Cr3Si-type Ti3Pt, As-for-Ti substitution, sublattice concentration 1/24 / r2SCAN / substitution energy E_sub -0.29 eV
Ge2Si5C (space group #8), B-for-Si substitution (site 4 of 5), sublattice concentration 1/30 / r2SCAN / substitution energy E_sub 1.73 eV
YCuTe2 (space group P2/m), Sb substituting for Te (next to 2 Cu), 1 in 16 / PBEsol (remark: doubtful: it includes the strain energy of another functional's geometry) / substitution energy E_sub 1.19 eV
Ta3Si5C8 (space group Pm), Al substituting for Si (site 4 of 5), 1 in 10 / optB88-vdW (remark: doubtful: it includes the strain energy of another functional's geometry) / substitution energy E_sub -1.04 eV
Sb6Se4Te5 (space group #12), Br-for-Se substitution (3-fold site), sublattice concentration 1/12 / rVV10 / substitution energy E_sub -0.51 eV
Cs2CaCd2Te4 (space group #2), Rb-for-Cs substitution, sublattice concentration 1/8 / r2SCAN / substitution energy E_sub 0.16 eV
InSb2S4F, Mg substituting for Sb (5-fold site) in a sheet, 1 in 8 / SevenNet-l3i5 (machine-learned potential) / substitution energy E_sub -1.98 eV
MgZr3N (space group #47), As-for-N substitution, sublattice concentration 1/6 / LDA (remark: doubtful: it includes the strain energy of another functional's geometry) / substitution energy E_sub 4.50 eV
PbRu2ZrO6 (space group R3), Ga substituting for Pb, 1 in 4 / vdW-DF2 (remark: doubtful: it includes the strain energy of another functional's geometry) / substitution energy E_sub -0.36 eV
Ti2Si3 (space group P63/mmc), Mn substituting for Ti, 1 in 16 / AM05 (remark: doubtful: it includes the strain energy of another functional's geometry) / substitution energy E_sub 1.36 eV
4H(a)-TaSe2, Pt-for-Ta substitution (site 1 of 3), sublattice concentration 1/16 / MACE-MPA-0 (machine-learned potential) (remark: doubtful: it includes the strain energy of another functional's geometry) / substitution energy E_sub 2.43 eV
ScAgTiS4 (space group #74), Sb-for-Ti substitution, sublattice concentration 1/4 / HSE06 (remark: doubtful: it includes the strain energy of another functional's geometry) / substitution energy E_sub 3.87 eV